{"compound": "ScZrP2", "space_group": "R-3m", "system": "tantalum substituting for zirconium, substituted fraction x = 1/7", "method": "HSE", "density of states within about 0.4 eV of the Fermi energy [states/eV per atom]": 0.310}
{"compound": "YSc2", "space_group": "P-3m1", "system": "zirconium substituting for yttrium, substituted fraction x = 1/9", "method": "GGA-PBEsol", "density of states within about 0.4 eV of the Fermi energy [states/eV per atom]": 1.633}